Within r2SCAN with HSE06 band edges, YIn on a Si(110) substrate (remark: this method failed its lab check) is found to have a barrier height Φ_Bn of 0.37 eV and a barrier height Φ_Bp of 0.75 eV.